[rev-vdW-DF2] MoF4 adsorbed on Mo(110): minimum Mo-Mo bond length between adsorbate and surface = 2.59 Å, shortest F–Mo bond length between adsorbate and surface = 2.19 Å, d(Mo–F) in the adsorbate = 2.01 Å